| Formula | Symmetry | System | Method | Remark | Result |
|---|---|---|---|---|---|
| solid Ga2(hmds)2(Me)2(NH2)2 | - | molecular crystal, space group P21/c, Z = 2 in the primitive cell | rev-vdW-DF2 | - | ρ_calc 1.312 g/cm3; unique-axis lattice constant 16.274 Å |
| CoSi2 | Fm-3m | randomly distributed P_Si substitutional defects, 18% of Si sites, equivalent to 12.1 per 100 total lattice sites | DFT-PBEsol | - | crystal density 5.18 g/cm3; ΔV/V0 vs. the defect-free crystal with equal site count (uncertainty ≥ 0.5 percentage points) -0.7 % |
| wurtzite AlN with 25% Mg and 8.33% W on the cation sublattice | - | σ = 0, single SQS configuration, Al32Mg12W4N48 | r2SCAN+rVV10 | - | crystal density 3.954 g/cm3; effective frequency of polar phonons polarised perpendicular to c 584 1/cm; effective frequency of polar phonons polarised along c 528 1/cm |
| solid Zr(mmp)2(OtBu)2 | - | molecular crystal, space group P212121, 4 formula units per primitive cell, an ordered model of a disordered crystal | rev-vdW-DF2 | - | ρ_calc 1.293 g/cm3; shortest unit-cell edge 9.896 Å; second-longest unit-cell edge 10.727 Å; largest of the lattice parameters a, b and c 21.473 Å |
| solid Ga(dmae)2Cl | - | molecular crystal, space group Pna21, 4 formula units per primitive cell, an ordered model of a disordered crystal | rev-vdW-DF2 | - | ρ_calc 1.542 g/cm3; shortest unit-cell edge 9.285 Å; second-longest unit-cell edge 10.631 Å; largest of the lattice parameters a, b and c 12.285 Å; lowest optical phonon frequency at Γ 25 1/cm |
| vacancy-compensated Gd-doped Pca2₁ ZrO2, Gd on 6.25% of cation sites and vacancies on 1.56% of O sites | - | (001) film, -1% epitaxial strain, one Zr30Gd2O63 SQS supercell | r2SCAN+rVV10 | - | crystal density 6.206 g/cm3; effective polar phonon frequency 290 1/cm |
| wurtzite AlN with substitutional Zn on 12.5% of cations, charge-compensated by N vacancies on 4.17% of the N sublattice | - | σ = 0, single SQS configuration, Al42Zn6N46 | r2SCAN+rVV10 | - | crystal density 3.526 g/cm3; effective frequency of polar phonons polarised perpendicular to c 654 1/cm; effective frequency of polar phonons polarised along c 587 1/cm |
| solid Zr(C5H5)(NMe2)2Cl | - | molecular solid, space group: P21/c, formula units per primitive cell: 4, packing: hypothetical, from the Ti analog | rev-vdW-DF2 | - | ρ_calc 1.537 g/cm3; unique-axis lattice constant 11.127 Å |
| wurtzite AlN with substitutional Mg on 12.5% of cations, charge-compensated by N vacancies on 4.17% of the N sublattice | - | σ = 0, single SQS configuration, Al42Mg6N46 | r2SCAN+rVV10 | - | crystal density 3.102 g/cm3; effective frequency of polar phonons polarised perpendicular to c 643 1/cm; effective frequency of polar phonons polarised along c 580 1/cm |
| polar o-phase (Pca21) HfO2 containing uncompensated O vacancies at a site concentration of 3.12% | - | (001) film under 0% biaxial epitaxial strain, Hf32O62 cell | r2SCAN+rVV10 | - | crystal density 10.558 g/cm3; effective polar phonon frequency 315 1/cm |
| Cu | Fm-3m | randomly placed Al atoms on Cu sites, 2.9 per 100 lattice sites | DFT-PBEsol | - | crystal density 9.11 g/cm3; ΔV/V0 vs. the defect-free crystal with equal site count (uncertainty ≥ 0.5 percentage points) 1.1 % |
| solid-state Hf(C5H5)2Cl2 | - | molecular solid, space group: P-1, formula units per primitive cell: 4, packing: hypothetical, from the Zr analog | rev-vdW-DF2 | - | ρ_calc 2.441 g/cm3; lowest optical phonon frequency at Γ 22 1/cm |
| aluminum and fluorine co-doped monoclinic Hf0.5Zr0.5O2 (P21/c) with cation-site and anion-site dopant fractions of 3.12% and 1.56% respectively | - | σ = 0, single SQS configuration, Zr16Hf15AlO63F | r2SCAN+rVV10 | - | crystal density 7.786 g/cm3; effective polar phonon frequency 349 1/cm |
| (Y, Ta) co-doped monoclinic ZrO2 (P21/c) with 12.5% Y and 12.5% Ta on the cation sites | - | σ = 0, single SQS configuration, Zr24Y4Ta4O64 | r2SCAN+rVV10 | - | crystal density 6.341 g/cm3; effective polar phonon frequency 338 1/cm |
| Ga-doped wurtzite Al0.67Sc0.33N with Ga on 8.33% of cation sites | - | (0001) film, 0% epitaxial strain, one Al28Sc16Ga4N48 SQS supercell | r2SCAN+rVV10 | - | crystal density 3.619 g/cm3; effective frequency of polar phonons polarised perpendicular to c 604 1/cm; effective frequency of polar phonons polarised along c 487 1/cm |
| amorphous phase of Pd80Si20 | - | nonmagnetic calculation | RPBE on rescaled r2SCAN cells | not checked against measurements; a learned potential made the glass | volumetric mass density 9.72 g/cm3 |
| solid-state HfI4 | - | polymeric chains, space group C2/c, 4 formula units in the primitive cell | rev-vdW-DF2 | - | ρ_calc 5.732 g/cm3; unique-axis lattice constant 11.694 Å |
| monoclinic ZrO2 (P21/c) with compensating vacancies on 3.12% of the O sites and 12.5 cat.% La successively filling adjacent cation planes perpendicular to the b axis of the polar phase | - | supercell of Zr28La4O62, σij = 0 for all components | r2SCAN+rVV10 | - | crystal density 5.873 g/cm3; effective polar phonon frequency 315 1/cm |
| Ga/F co-substituted tetragonal ZrO2 of space group P42/nmc, with Ga on 6.25% of cation sites and F on 3.12% of anion sites | - | σ = 0, single SQS configuration, Zr30Ga2O62F2 | r2SCAN+rVV10 | - | crystal density 6.027 g/cm3; effective polar phonon frequency 225 1/cm |
| monoclinic P21/c HfO2 with 6.25% cation-site Mg doping and 3.12% of O sites vacant for charge compensation | - | polar-phase (001) in-plane lattice, ε∥ = 0%, this phase in its lowest-energy epitaxial orientation, single quasirandom Hf30Mg2O62 supercell | r2SCAN+rVV10 | - | crystal density 9.764 g/cm3; effective polar phonon frequency 348 1/cm |
| OsSi | Pm-3m | randomly distributed Si_Os substitutional defects, 12% of Os sites, equivalent to 6.1 per 100 total lattice sites | DFT-PBEsol | many defects may have changed form on relaxing | crystal density 12.7 g/cm3; ΔV/V0 vs. the defect-free crystal with equal site count (uncertainty ≥ 0.5 percentage points) 2.3 % |
| wurtzite AlN with substitutional Ca on 12.5% of cations, charge-compensated by N vacancies on 4.17% of the N sublattice | - | σ = 0, single SQS configuration, Al42Ca6N46 | r2SCAN+rVV10 | - | crystal density 3.187 g/cm3; effective frequency of polar phonons polarised perpendicular to c 578 1/cm; effective frequency of polar phonons polarised along c 518 1/cm |
| polar orthorhombic (Pca21) HfO2 with Mg on 3.12% of the cation sites and compensating vacancies on 1.56% of the O sites | - | (001) film at +2% biaxial strain, one quasi-random Hf31MgO63 cell | r2SCAN+rVV10 | - | crystal density 10.003 g/cm3; effective polar phonon frequency 286 1/cm |
| monoclinic Hf0.5Zr0.5O2, space group P21/c, with Ti substituted on 12.5% of the cation sublattice | - | polar-phase (001) in-plane lattice, ε∥ = 0%, this phase in its lowest-energy epitaxial orientation, single quasirandom Hf14Zr14Ti4O64 supercell | r2SCAN+rVV10 | - | crystal density 7.670 g/cm3; effective polar phonon frequency 334 1/cm |